Calculations on an Al monovacancy (V(Al)) in ordered In0.5Al0.5P [I-42d] with HSE yield a transition level (+/3+) above Ev of 0.53 eV, a transition level (+/3+) below Ec of 1.83 eV, a triple acceptor level (3-/2-) above Ev of 1.51 eV and a triple acceptor level (3-/2-) below Ec of 0.84 eV.
Calculations on substitutional Br on the Se site (Br(Se)) in rhombohedral bismuth triselenide (Wyckoff position 6c at (0, 0, 0.21)) with r2SCAN+rVV10 with HSE06 band edges (remark: further charges may be stable) yield a donor level (0/+) above Ev of 0.82 eV and a donor level (0/+) below Ec of 0.00 eV.
Calculations on interstitial Ba (Ba(i)) in BaBi2O4 [C2/m] with r2SCAN+rVV10 with HSE06 band edges (remark: further charges may be stable) yield a double donor level (+/2+) above Ev of 3.62 eV, a double donor level (+/2+) below Ec of 0.10 eV and a donor level (0/+) below Ec of 0.02 eV.
Calculations on H at an interstitial site (H(i)) in strontium trisulfide [P-42_1m] with HSE (remark: further charges may be stable) yield a transition level (-/+) above Ev of 1.15 eV and a transition level (-/+) below Ec of 1.44 eV.
Calculations on substitutional Mg on the Sc site (Mg(Sc)) in lithium scandium oxide [I4_1/amd] with r2SCAN with HSE06 band edges (remark: further charges may be stable) yield an acceptor level (-/0) above Ev of 0.91 eV and an acceptor level (-/0) below Ec of 4.85 eV.
Calculations on substitutional Cd on the K site (Cd(K)) in rock-salt potassium hydride with HSE (remark: further charges may be stable) yield a transition level (-/+) above Ev of 3.00 eV and a transition level (-/+) below Ec of 1.50 eV.
With r2SCAN with HSE06 band edges, we obtain for H at an interstitial site (H(i)) in MgSn2O3 [Pnma] a transition level (-/+) above Ev of 1.01 eV and a transition level (-/+) below Ec of 0.62 eV.
With HSE, we obtain for I vacancy in alpha-ZrI2 [P21/m] (site 2e at 0.1 0.25 0.11) a donor level (0/+) above Ev of 0.12 eV and a donor level (0/+) below Ec of 0.53 eV.
Calculations on substitutional S on the F site (S(F)) in MgAu2F8 [P2_1/c] (4e site (0.43, 0.7, 0.28)) with r2SCAN with HSE06 band edges yield a donor level (0/+) above Ev of 1.75 eV, a donor level (0/+) below Ec of 2.44 eV, an acceptor level (-/0) above Ev of 3.58 eV and an acceptor level (-/0) below Ec of 0.60 eV.
With r2SCAN with HSE06 band edges, we obtain for substitutional Co on the W site (Co(W)) in Aurivillius-phase Bi2W2O9 [Pbcn] (remark: further charges may be stable) a transition level (4-/3-) above Ev of 2.36 eV and a transition level (4-/3-) below Ec of 1.21 eV.
Calculations on the N–La complex (N(O)–La(Zr)) in zircon (ZrSiO4) with HSE (remark: La_Zr–N_O(+3) may not be converged; the host may rearrange around La_Zr–N_O(+3)) yield a transition level (+/3+) above Ev of 1.32 eV and a transition level (+/3+) below Ec of 5.13 eV.
Calculations on Te on the Hg site (Te(Hg)) in Hg2BeTe3 [Cmc2_1] with r2SCAN+rVV10 with HSE06 band edges (remark: further charges may be stable) yield a double donor level (+/2+) above Ev of 0.07 eV, a double donor level (+/2+) below Ec of 1.15 eV, a donor level (0/+) above Ev of 0.17 eV, a donor level (0/+) below Ec of 1.05 eV, a transition level (2-/0) above Ev of 0.90 eV and a transition level (2-/0) below Ec of 0.32 eV.
With DD-RSH-CAM, we obtain for substitutional C on the Bi site (C(Bi)) in ordered Ca3BiAs0.5P0.5 [P2_1/c] a triple donor level (2+/3+) above Ev of 0.21 eV, a triple donor level (2+/3+) below Ec of 1.27 eV, an acceptor level (-/0) above Ev of 1.02 eV and an acceptor level (-/0) below Ec of 0.47 eV.
Calculations on interstitial H in CdIn4As4Se [R3m] with HSE yield a donor level (0/+) above Ev of 0.43 eV and a donor level (0/+) below Ec of 0.00 eV.
With r2SCAN with HSE06 band edges, we obtain for Sn vacancy in BeSnAsP [I212121] a donor level (0/+) above Ev of 0.16 eV and a donor level (0/+) below Ec of 1.22 eV.
With r²SCAN, we obtain for the Mg–Mg complex (Mg(Zr)–Mg(Zr)) in monoclinic zirconium oxide [P2_1/c] (remark: the host may rearrange around Mg_Zr–Mg_Zr(0); the host may rearrange around Mg_Zr–Mg_Zr(-1)) an acceptor level (-/0) above Ev of 0.92 eV.